Crystal	System	Functional	Remark	Minimum adsorbate–surface O–Ru distance [Å]	Intra-adsorbate O–O bond length [Å]
O₂* on tmm-precovered Ru(10-15) (2.2 tmm/nm²)	1.35 nm² cell, tmm: trimethylenemethane	rev-vdW-DF2	the layer rearranges into a lower form than its reference; an adsorbed state may be short-lived; it may split as it lands; the search may have missed a lower arrangement of the layer	1.90	1.47